Calculated properties

* MgHfO3 (Cmcm, No. 63): r2SCAN m*_DOS (electrons) 0.41 m₀, conduction band effective density of states N_c at 300 K 6.7e+18 per cm³, splitting between the lowest and second-lowest conduction bands 0.63 eV, valence-band hole effective mass 1.3 m₀, effective hole mass for density of states calculations 1.1 m₀, effective valence band density of states (300 K) 3e+19 per cm³
* α-OsP4: r2SCAN volume per atom 15.5 Å³ per atom
* Sc2ZrPt3 (Cmmm, No. 65): r2SCAN ΔE_f -1.19 eV/atom
* Pd6SnTe (P4/mmm, No. 123): r2SCAN optical reflectivity R at 450 nm 62 %, optical reflectivity R at 550 nm 62 %, optical reflectivity R at 633 nm 63 %, optical reflectivity R at 650 nm 63 %
* K4ZnAs2 (R-3m, No. 166): r2SCAN+rVV10 m*_DOS (electrons) 0.27 m₀, conduction band effective density of states N_c at 300 K 3.4e+18 per cm³, splitting between the lowest and second-lowest conduction bands 1.91 eV, valence-band hole effective mass 3.9 m₀, effective hole mass for density of states calculations 10 m₀, effective valence band density of states (300 K) 8.5e+20 per cm³
* HfFeRhAl (F-43m): r2SCAN volume per atom 14.4 Å³ per atom
* CaScIn2 (P4/mmm): r2SCAN K_0 54 GPa
* Y3Mg3Cu2Ag (P-62m, No. 189): r2SCAN average Bader volume per Y atom 18.6 Å3, average Bader volume per Mg atom 9.3 Å3, average Bader volume per Cu atom 35.9 Å3, average Bader volume per Ag atom 43.1 Å3